DFT results

formula & system & theory & remark & d_Si-F [angstrom] & Si-Si bond distance [angstrom] & interatomic distance of the Si-C bond (substrate to adsorbate) [angstrom] \\
\hline
F-terminated Si(100)-(2×1) (one F per dimer atom) & surface Si atom (bonded to F and 2 Si, and to C of the adsorbate; 1.4 Å below the adsorbate-free surface's top heavy atom) beside reacted CO2 (inserted into a surface Si-Si bond), surface concentration Γ = 0.85 nm⁻² & r2SCAN+rVV10 & other products may be lower & 1.60 & 2.35 & 1.92 \\